First-principles data

crystal & space group & system & theory & remark & result \\
\hline
GaAl2P3 & I-4m2 & +2.4% uniaxial strain along [001] & HSE06 hybrid DFT & - & calculated direct gap E_g,dir 2.705 eV \\
CsHS & I4mm & - & SCAN & - & volume 33 Å3/atom \\
Sc3In3Al2N8 & P2/m & -2% strain applied along the [010] axis & GGA-PBEsol & - & volume 11 Å3/atom \\
TaIrGe & P-62m & - & GGA-PBEsol & - & E_form -0.4 eV per atom \\
Al6PAs2Sb3 & P3m1 & - & revTPSS & - & directional harmonic mean hole mass ⟨1/m_h*⟩⁻¹ 0.288 m0 \\
CoAuBi3 & P21/m & +1% equibiaxial strain in (001) & r2SCAN meta-GGA & without LO-TO splitting & ω_max(Γ) 226 cm⁻¹ \\
MgTa2O5 & Cmcm & - & DFT-LDA & - & average DOS within approximately ±0.4 eV of the Fermi level 0.142 states/eV per atom \\
AlBN2 & Pmn21 & -1.5% biaxial strain in the (001) plane, other dimensions held & HSE06+BSE & - & binding energy of the lowest Q = 0 exciton 0.373 eV; n_BSE(589 nm) 2.183 \\
Ag10InSn & C2/m & - & GGA-PBEsol & - & average DOS within approximately ±0.4 eV of the Fermi level 0.274 states/eV per atom \\
In2Ga3AsBi4 & R3m & at the lattice parameters of In2Al3AsBi4 & GGA-PBEsol & without LO-TO splitting & ω_max(Γ) 199 cm⁻¹ \\
HfPtSSe3 & P3m1 & - & rVV10 & - & volume 24 Å3/atom \\
cubic antiperovskite Ca3GeO & Pm-3m & at 4 GPa & MACE-MPA-0 (machine-learned potential) & without LO-TO splitting & ω_max(Γ) 365 cm⁻¹ \\
NaScPb2O6 & R3 & -0.5% equibiaxial strain in (10-10) & MACE-MPA-0 (machine-learned potential) & - & volume 14 Å3/atom \\
HfNbSi2CGe3 & Cm & - & GGA-PBEsol & - & average DOS within approximately ±0.2 eV of the Fermi level 0.388 states/eV per atom \\
CaMgAgEu & F-43m & - & PET-OMat-S (machine-learned potential) & not the ground state & aggregate compressional wave velocity V_P 3.164 km/s; aggregate shear-wave velocity V_S 1.712 km/s; Debye temperature derived from elastic moduli 185.4 K \\
NbVRuC & P-3m1 & - & MACE-MPA-0 (machine-learned potential) & - & B_0 223 GPa \\
CaLaPtCu & Amm2 & - & HSE06 hybrid DFT & - & volume 25 Å3/atom \\
La3RuZn2 & P4/mmm & - & SevenNet-l3i5 (machine-learned potential) & without LO-TO splitting & ω_max(Γ) 129 cm⁻¹ \\
ScAsS2 & C2/c & - & SevenNet-0 (machine-learned potential) & doubtful: it relaxed to a cell whose proportions differ from the given one's by over 8% & E_form -1.0 eV per atom \\
BaPdP & P63/mmc & - & DFT-LDA & - & volume 23 Å3/atom \\
LaCuGe3 & I4mm & - & GGA-PBEsol & - & c-axis resistivity–mean free path product 40.56 10⁻¹⁶ Ω m² \\
LiInRuH6 & P312 & - & r²SCAN+D3(BJ)-ATM & - & E_form -0.1 eV per atom \\
Y4InAl2N7 & R3m & - & r2SCAN meta-GGA & - & lowest q = 0 optical phonon frequency ν_opt (minus sign if imaginary) 64.02 cm⁻¹ \\
NaGaAs & C2/m & - & HSE06 hybrid DFT & - & minimum first-shell distance around As 2.527 angstrom; d_max from As to its first coordination shell 3.038 angstrom \\